Crystal & Symmetry & Method & Result \\
\hline
monoclinic rubidium chlorochromate & P2_1/c, #14 & DFT-r2SCAN & G 8.2 GPa; Young's modulus (Y) 20.8 GPa; Poisson's ratio (μ) 0.28; density 3.00 g/cm3; incompressibility K 15.1 GPa; universal anisotropy factor A_U 0.60 \\
monoclinic K3Na2TlF6 & C2/m, #12 & r2SCAN shifted to the HSE06 gap & long-wavelength refractive index 1.54; optical dielectric constant 2.37; n(589 nm) 1.56; Δn (long-wavelength limit) 0.028; optical anisotropy Δn (589 nm) 0.038; V_d 33 \\
Ru2OBr8 & C2/m & r2SCAN+rVV10 & conduction-band effective mass at 5° from the a axis 1.6 m0; m_e* (5° from c*) 12 m0 \\
monoclinic BaTeS2O8 & C2/m, #12 & DFT-r2SCAN & electric field gradient V_zz at S -3.20 ×10²¹ V/m²; EFG asymmetry parameter η at the S site 0.49; magnitude of the S quadrupole coupling constant 5.36 MHz; S NQR frequency ν_NQR (highest line) 2.79 MHz \\
tetragonal Ti2FeRh & P4/mmm, #123 & DFT-r2SCAN & electric field gradient V_zz at Ti -0.25 ×10²¹ V/m²; EFG asymmetry parameter η at the Ti site 0.00; magnitude of the Ti quadrupole coupling constant 1.51 MHz; Ti NQR frequency ν_NQR (highest line) 0.323 MHz; electric field gradient V_zz at Fe 1.75 ×10²¹ V/m²; EFG asymmetry parameter η at the Fe site 0.00 \\
Gd(C2O4)Cl·3H2O & P21/c & r2SCAN+rVV10 & energy above the hull (EAH) 17 meV/atom; cohesive energy of the solid 4.80 eV atom⁻¹; density 3.15 g/cm3 \\
orthorhombic C5H6NO3P & Pna2_1, #33 & r2SCAN+rVV10 & energy above the hull (EAH) 186 meV/atom; cohesive energy of the solid 4.95 eV atom⁻¹; density 1.73 g/cm3 \\
tetragonal Y2AuO2 & I4/mmm, #139 & DFT-r2SCAN & g(E_F) 0.17 per eV per atom \\